Crystal; Symmetry; System; Theory; Remark; Result
gas-phase dissociative electron attachment e⁻ + AsMe2(OSiMe3) → AsMe(OSiMe3)⁻ + CH3; -; -; PBE0-D3(BJ)//ωB97X-D3(BJ); not checked against measurements; thermochemical threshold energy at 0 K 1.86 eV
Si₂Cl₆ on the Ni/Si-terminated (111) surface of NiSi at an initial CH₂CHCH₂ coverage of 1.7 nm⁻²; -; 1.16 nm² cell; rev-vdW-DF2; this method missed its lab check on clean surfaces; "adsorption energy (negative if bound) -0.63 eV; change in adsorption energy from the clean surface (positive if weaker) -0.08 eV"
Al substituting for W at the coincidence interface of tetragonal WSi2(110) with Ta-terminated WC-type TaN(0001); -; one solute atom per 0.71 nm², matched at 4:9 surface cells, rotated by 0.2°, TaN strained by 3.1% and 2.3%; r2SCAN; "not checked against measurements; an idealized interface, with no sites tried inside the TaN; the host has moments that may be an artifact; the conductor would break within itself first"; free-surface segregation energy from a substitutional site in bulk WSi2 (negative if bound) (solute on the WSi2 fracture surface) -3.36 eV
bare Mo(110) slab; -; one impact of a neutral 75 eV Ar atom, incident along the normal, aimed at a point 0.1 Å from the highest Mo atom, on a line that passes 0.10 Å from Mo at the top and 1.47 Å from Mo 2.1 Å below the top, slab at 0 K, depths below the host's highest atom, negative above it; r2SCAN molecular dynamics; one trajectory, not a mean; "distance from the projectile to its nearest atom (at 22.6 fs) 1.76 Å; distance from the projectile to its nearest atom (at 30.3 fs) 3.12 Å; distance from the projectile to its nearest atom (at 37.5 fs) 3.47 Å; distance from the projectile to its nearest atom (at 44.8 fs) 3.90 Å; distance from the projectile to its nearest atom (at 52.1 fs) 4.36 Å"
polar Pca2_1 ZrO₂(001) slab between the Ti faces of two TiN(111) electrodes shorted together; -; 8 cation planes thick, rock-salt TiN strained to fit the film, abrupt single-domain model, polarization counted from cubic fluorite, with 1/2 H added for each outermost cation at its top interface, polarized away from the top interface, planes counted from the interface that the polarization points away from; r2SCAN+rVV10; not checked against measurements; "density of states at the Fermi level in cation plane 7 0.12 per eV per cation; density of states at the Fermi level in cation plane 8 0.34 per eV per cation"
GeSe₂ in the amorphous state; -; reaction Se-Se + H2 → Se-H + H-Se of one molecule with one Se-Se bond, at one 2.31 Å bond picked for a low transition state and for a low product, with the attacked Se bonded to 1 Se and 1 Ge, and the leaving Se to 1 Se and 1 Ge at an angle of 100° to the bond; PBE0-D3(BJ) on r2SCAN+rVV10 geometries; "the same calculation in r2SCAN+rVV10 missed its lab check on reaction energies; a learned potential made the glass"; reaction energy (from the free gas and the empty glass, negative if favourable) -0.41 eV
amorphous gallium-zinc oxide (5:1 Ga:Zn); -; "Ga atom (bonded to 4 O; 3.14 Å from the defect) at an O vacancy with one H 2.2 Å away (charge -1; as H on metal; the missing O was bonded to 2 Ga and 1 Zn; the metals nearest to the vacant site are Ga at 1.6 Å, Ga at 1.7 Å, Zn at 2.4 Å, Ga at 3.0 Å and Ga at 3.1 Å)"; HSE06 on r2SCAN geometries; "such values missed their lab check; a learned potential made the glass; metals trap two of the electrons"; quadrupole coupling C_Q of ⁷¹Ga -13.0 MHz
corundum (Al₂O₃); -; F_O-Hf_Al pair, in its lowest form at each charge; r2SCAN; "the supercell may bias an open shell's anisotropy; not checked against measurements"; "slope of the formation energy with tensile biaxial strain in the (001) plane (charge -1, Fermi level at the valence band top) -514 meV/%; slope of the formation energy with tensile strain under uniaxial stress along [100] (charge -1, Fermi level at the valence band top, minimum over orientations) -215 meV/%; slope of the formation energy with tensile strain under uniaxial stress along [100] (charge -1, Fermi level at the valence band top, maximum over orientations) -120 meV/%"
cubic In₂O₃; -; Ag_In defect, on the In site with 6 O neighbours at a mean 2.19 Å, net spin 1 μB at charge +1 and 0 μB at charge 0, in a metastable form at charge +1; r2SCAN; such barriers missed their lab check, and real ones can be far lower; "classical capture barrier from the configuration-coordinate curves (electron capture at charge +1) 0.11 eV; Marcus capture barrier (electron capture at charge +1) 0.18 eV"
cubic Y₂O₃; No. 206; Al_Y-Hf_Y pair, charge 0, spin 1/2, on the Y site with 6 O at a mean 2.28 Å and the Y site with 6 O at a mean 2.28 Å, about C1 symmetry, nucleus: Y with 6 O at 2.24 to 2.38 Å, 3.79 Å from the atom with the most spin; HSE06; -; "net spin on the atom (in its Voronoi cell) 0.111 electrons; net s spin on the atom (in its PAW sphere) 0.004 electrons; net p spin on the atom (in its PAW sphere) 0.016 electrons; net d spin on the atom (in its PAW sphere) 0.049 electrons; net f spin on the atom (in its PAW sphere) 0.004 electrons"
zinc-blende ZnS; No. 216; Cr_Zn defect, net spin 3 μB at charge +1 and 4 μB at charge 0; r2SCAN; such energies were too low in their lab check; "vertical emission energy if radiative (electron capture at charge +1) 1.53 eV; vertical photoionization energy (electron release from charge 0) 2.30 eV; vertical emission energy if radiative (hole capture at charge 0) 0.41 eV; vertical photoionization energy (hole release from charge +1) 1.18 eV"
atomic argon (one atom) on free-standing pristine ML 1H-WSe₂; -; -; RPBE-D3(0) on r2SCAN+rVV10 geometries; r2SCAN+rVV10 missed its lab check on the few such cases measured; adsorption energy (in its physisorption well, negative if bound) -0.127 eV
wet-etch step in which HF in water breaks the Zr-O bond of the ZrO₂ cluster model Zr(OH)₃-OZr(OH)₃; -; 6 further explicit waters, etchant at 1 mol/L, an alternative to the lowest path found, a path on which the metal first binds the new group; PBE0-D3(BJ)/SMD//B3LYP-D4; "this method missed its lab check; the vibrations don't confirm a saddle; the metal has fewer neighbors than in many solids, so may react far more easily than its film; the metal may hold too few waters; ωB97M-V's barriers on metals are below measured ones; forms with a further bridge, which can be much lower, were left out"; Gibbs energy barrier at 25 °C (largest rise from the reactants or any minimum reached first) 38.5 kJ/mol
low-density amorphous InGaZnO₄ (4.75 g/cm³); -; O atom (neighbours Ga at 1.81 Å (which has 4 O), Zn at 1.90 Å (4 O), Zn at 1.92 Å (4 O)), defect-free, quenched sample 5, 1 eV broadening, energy scale calibrated to ZnO's measured peak; r2SCAN with a full core hole; "such values missed their lab check; a learned potential made the glass"; "onset of the O K-edge absorption (where the cross-section reaches 0.25 Mb) 532.57 eV; centroid of the O K-edge absorption (over 528 to 548 eV) 538.57 eV; peak energy of the O K-edge absorption (1st of 2 peaks) 535.0 eV; peak energy of the O K-edge absorption (2nd of 2 peaks) 547.0 eV"
Mo diffusion along the coincidence interface of Ru(0001) with O-terminated α-quartz SiO2(0001); -; matched at 13:4 surface cells, rotated by 13.9°, SiO2 strained by -0.9% and -0.9%; RPBE; "the same calculation in r2SCAN missed its lab check; an idealized interface; metastable, as the host can rebuild around the defect"; energy of the Mo interstitial or interstitialcy above the most stable state of Mo there 0.85 eV
amorphous gallium-zinc oxide (1:1 Ga:Zn); -; "O atom (neighbours Ga at 1.81 Å (which has 4 O), Zn at 1.87 Å (3 O), Zn at 1.93 Å (4 O); 3.08 Å from the defect) at an O vacancy (charge +2; the missing O was bonded to 3 Ga; nearest metals Ga at 1.8 Å, Ga at 2.2 Å, Ga at 2.5 Å, Zn at 2.9 Å and Zn at 3.8 Å)"; r2SCAN with half a core hole; "such values missed their lab check; a learned potential made the glass; includes a lasting rearrangement of the glass"; "shift of the onset of the O K-edge absorption (relative to the same atom without the defect) -0.10 eV; shift of the centroid of the O K-edge absorption (relative to the same atom without the defect) 0.09 eV"
amorphous SiO₂ with a surface OH density of 4.1 nm⁻²; -; "reaction O-H* + O-Nb(NtBu)(NEt2)2* → (O)2Nb(NtBu)(NEt2)* + HNEt2 (later ligand exchange; following O-H* + Nb(NtBu)(NEt2)3 → O-Nb(NtBu)(NEt2)2* + HNEt2; the grafted Nb is bonded to one O of the surface), 1.45 nm² cell"; r2SCAN+rVV10; one patch of a glass that a learned potential made; "highest occupied level of the slab (before the step, relative to vacuum) -5.44 eV; lowest unoccupied level of the slab (before the step, relative to vacuum) -1.33 eV; change in the cell's outward dipole (at the transition state, from the surface before the step) 0.47 e Å"
Zn:Hf₀.₅Zr₀.₅O₂ in the antipolar Pbca phase, 3.12 cation% Zn, with compensating V_O on 1.56% of O sites; -; clamped to the polar phase's (111) plane at +2% biaxial strain, in its own lowest orientation, one quasi-random Zr16Hf15ZnO63 cell; HSE06 on r2SCAN+rVV10 geometries; not checked against measurements; "highest filled level relative to the polar Pca21 film's (aligned at the anions) -0.07 eV; lowest empty level relative to the polar Pca21 film's (aligned at the anions) 0.03 eV"
Ti₅Si₃; No. 193; In_Ti defect, the lowest of the inequivalent sites; optB86b-vdW on r2SCAN geometries; not checked against measurements; solution energy (against bulk In and bulk Ti) 1.84 eV
amorphous In-Ga-Zn oxide (In:Ga:Zn = 3:1:2); -; "Zn atom (bonded to 4 O; 3.25 Å from the defect) at an O vacancy holding one H (charge -1; as H on metal; the missing O was bonded to 3 In and 1 Ga; nearest metals In at 2.0 Å, Ga at 2.1 Å, In at 2.2 Å, In at 2.2 Å and Zn at 3.3 Å)"; HSE06 on r2SCAN geometries; "such values missed their lab check; a learned potential made the glass; it may ionize in a larger cell; metals trap two of the electrons, and in HSE06 such forms are almost never as stable as charge +1"; quadrupole coupling C_Q of ⁶⁷Zn 10.1 MHz
gaseous ZrCl3(OSiMe3); -; name: trichloro(trimethylsiloxo)zirconium; G0W0@ωB97X-D3(BJ)//ωB97X-D3(BJ); not checked against measurements; "binding energy of occupied level 7 (counted from the highest, with levels of like energy grouped) 13.5 eV; binding energy of occupied level 8 (counted from the highest, with levels of like energy grouped) 13.7 eV; binding energy of occupied level 9 (counted from the highest, with levels of like energy grouped) 14.0 eV; binding energy of occupied level 10 (counted from the highest, with levels of like energy grouped) 14.4 eV; binding energy of occupied level 11 (counted from the highest, with levels of like energy grouped) 14.8 eV; binding energy of occupied level 12 (counted from the highest, with levels of like energy grouped) 15.1 eV"
amorphous gallium-zinc oxide (2:1 Ga:Zn); -; "O atom (bonded to 2 Ga and 1 Zn; 3.03 Å from the defect) at an O vacancy with one H 2.3 Å away (charge -1; as H on metal; the missing O was bonded to 2 Ga and 1 Zn; the metals nearest to the vacant site are Zn at 1.2 Å, Ga at 1.7 Å, Ga at 2.5 Å, Ga at 3.0 Å and Ga at 3.1 Å)"; r2SCAN; "not checked against measurements; a learned potential made the glass; metals trap two of the electrons; without the cell's charged background, about 0.2 eV higher per unit of positive charge; with the core hole its sign may differ"; "initial-state O 1s binding-energy shift (relative to its element's mean in the defect-free film) 0.08 eV; initial-state O 1s binding-energy shift (relative to the same atom without the defect) -0.02 eV"
electron attachment to an isolated MgCl(NiPr₂) molecule with dissociation into neutral MgCl and the NiPr₂⁻ anion; -; -; PBE0-D3(BJ)//ωB97X-D3(BJ); not checked against measurements; thermochemical threshold energy at 0 K 2.26 eV
1L WS₂ covered by amorphous HfO₂; -; "Hf atom (bonded to 5 O at 1.91 to 2.18 Å and 1 Cl at 2.74 Å; bonded to the added Cl; 2.3 Å into the amorphous HfO2 from the interface) at an O dangling bond (backed by two Hf) with Cl in place of the O (charge 0; 1.0 Å into the amorphous HfO2 from the interface) in a stack"; r2SCAN ΔSCF on HSE06+D3(BJ) geometries; "atoms' shifts narrowly missed their lab check; one small model of the interface; the frozen core made Hf's shifts 21% too large in test molecules"; core-level Hf 4f binding-energy shift (relative to the same atom without the defect) -0.01 eV
Se vacancy with added F near the interface of amorphous HfO₂ on monolayer WSe₂; -; 1.6 Å into the monolayer WSe2 from interface 1; r2SCAN+rVV10; "one site in one model; includes a wider rearrangement of the stack; its depth differs with its charge; not checked against measurements"; binding energy (positive if bound) relative to a free F atom (charge -2 before and after) 6.23 eV
gas-phase formation of IrI(CO)₃ and HCl from IrCl(CO)₃ and HI by protonolysis; -; -; PBE0-D3(BJ)//ωB97X-D3(BJ); the same calculation in ωB97M-V missed its lab check on activation energies; activation enthalpy at 298 K (from separated reactants, singlet path) 2.7 kJ/mol
bilayer of MoSiGeN4 (N-Si-N-Mo-N-Ge-N from the bottom) on MoSiGeN4 (N-Ge-N-Mo-N-Si-N from the bottom) in AbBcBbA CbBaBbC stacking; -; sites lettered from the bottom, anions in capitals; LDA; not checked against measurements; "valence band maximum relative to the vacuum above -5.877 eV; conduction band minimum relative to the vacuum above -4.557 eV"
clean (0001) surface of ruthenium; -; band of the symmetric Si-C stretch of CH3 bonded to Ru and Si (one mode per cell) at the reacting site before the step Cl* + SiMe3* → SiMe3Cl (earlier: SiMe3Cl dissociates at its bond to Cl), 1.0 nm² cell; PBEsol; such values missed their lab check in r2SCAN+rVV10; harmonic wavenumber 565 cm-1
GaN; -; Fe_Ga-Nᵢ pair, charge 0, Cs symmetry, local vibrational mode: the 4th highest of 4, mostly of atoms other than the defect's N, in a phonon gap; r2SCAN; its lab check passed, but had no case like this; "isotope shift of the harmonic wavenumber (¹⁵N in place of ¹⁴N at the defect's N) -1.3 cm-1; isotope shift of the harmonic wavenumber (¹⁵N in place of ¹⁴N at an N 1.32 Å from the defect's N) -8.8 cm-1"
O₂ adsorbed on the clean Nb(110) surface; -; coverage 0.81 per nm², reacted: split into 2 × O (on Nb), 1 O-O bond opened; r2SCAN+rVV10; -; nonlocal dispersion term of the adsorption energy -0.16 eV
amorphous indium-zinc oxide (1:3 In:Zn); -; "O atom (neighbours Zn at 1.91 Å (which has 4 O), Zn at 1.93 Å (4 O), Zn at 1.93 Å (4 O), Zn at 2.46 Å (5 O); 3.02 Å from the defect) at interstitial H (charge -1; as H on metal; nearest metals Zn at 1.6 Å, Zn at 1.7 Å, Zn at 2.8 Å, Zn at 3.1 Å and Zn at 3.2 Å)"; LAK on r2SCAN geometries; "such values missed their lab check; a learned potential made the glass; usually not the lowest form at this charge; includes a lasting rearrangement of the glass"; "quadrupole coupling C_Q of ¹⁷O 1.87 MHz; field-gradient asymmetry η 0.83"
phosphorus-doped CdTe (F-43m) with a dopant concentration of 9.0×10²⁰ atoms/cm³ (6.25% of the tellurium replaced); -; periodic array of neutral dopants, at the undoped r2SCAN+rVV10 lattice, no spin-orbit coupling; LAK on r2SCAN geometries; not checked against measurements; Fermi level below the valence band edge (undoped host with as many holes in jellium) 0.195 eV